Calculated properties

formula	symmetry	case	method	remark	result
monoclinic AsB₆P₅	Cm	+2.25% shear deformation between [001] and [010]	PET-MAD-S 1.6 (machine-learned potential)	-	strain-induced change in total energy 2.882 meV atom⁻¹; tangential stress 3.468 GPa
Au8Ag	I4/mmm	+1% uniaxial strain along [110]	r2SCAN+rVV10	doubtful: the k-mesh, or the interpolation on it, may be too coarse	strain-induced change in total energy 0.849 meV atom⁻¹; stress along the uniaxial loading direction (positive for tension) 1.517 GPa
orthorhombic O₆Pd₃Zn	Cmmm	uniaxial strain ∥ [010]: -0.5%	PET-OMAD-S (machine-learned potential)	-	strain-induced change in total energy 0.190 meV atom⁻¹; stress along the uniaxial loading direction (positive for tension) -1.179 GPa
La4IrRh3Au2	Cm	+2.25% uniaxial strain along [100], other dimensions held	SevenNet-0 (machine-learned potential)	-	strain-induced change in total energy 3.437 meV atom⁻¹; stress along the uniaxial loading direction (positive for tension) 2.007 GPa
Ge3SSe3Te2	P3m1	-2.4% biaxial strain in the (0001) plane	rev-vdW-DF2	doubtful	strain-induced change in total energy 9.480 meV atom⁻¹
tetragonal O₅Ti₄	I4/m	+2% biaxial strain in (001), no Poisson relaxation	SevenNet-0 (machine-learned potential)	-	strain-induced change in total energy 9.525 meV atom⁻¹; average in-plane stress (σ_xx + σ_yy)/2 (tensile > 0) 7.075 GPa
orthorhombic CoV₁₁	Immm	uniaxial strain ∥ [001]: -1.2%	MEAM (force field)	-	strain-induced change in total energy 0.851 meV atom⁻¹; stress along the uniaxial loading direction (positive for tension) -1.673 GPa
triclinic Cl₇IMo₂O₂	P1	+0.75% biaxial strain parallel to (100)	rev-vdW-DF2	-	strain-induced change in total energy 0.174 meV atom⁻¹; average in-plane stress (σ_xx + σ_yy)/2 (tensile > 0) 0.325 GPa